DFT results

We ran HSE06 on P replacing O (P_O) in monoclinic HfO2 (on the O site with 3 Hf neighbours at a mean 2.08 Å, net spin 1 μB at charge 0 and 0 μB at charge -1) (remark: one charge is never the lowest (negative U); such values missed their lab check) and found that its emission width at 0 K (electron capture at charge 0) is 0.51 eV.
When Bi replacing Si (Bi_Si) in β-Si3N4 (space group No. 176) (net spin 0 μB at charge -1 and 1 μB at charge -2) is calculated with r2SCAN (remark: it has rearranged away from the named sites; such values missed their lab check), the emission width at 0 K (hole capture at charge -2) is 0.51 eV.